Simulation summary

Compound & System & Theory & Remark & Reverse activation energy relative to the separately adsorbed products [eV] \\
\hline
H elimination from adsorbed Si2H6 to adsorbed SiH3SiH2 on Si-terminated PtSi(011) (lattice axes b < a < c) carrying 5.1 F/nm² & A = 1.58 nm² & optB88-vdW//rev-vdW-DF2 & the same calculation in rev-vdW-DF2 missed its lab check on clean surfaces' barriers & 0.31 \\
the reaction HI* → H* + I* on Si-terminated TaSi2(10-12) precovered with 6.5 I per nm² & 1.53 nm² cell & optB88-vdW//rev-vdW-DF2 & the same calculation in rev-vdW-DF2 missed its lab check on clean surfaces' barriers; the surface itself rearranges; the barrier may be too high, as the path starts above the reactants' lowest state; the layer rearranges into a higher form than its reference, and a lower one may exist; the search may have missed a lower arrangement of the layer & 0.99 \\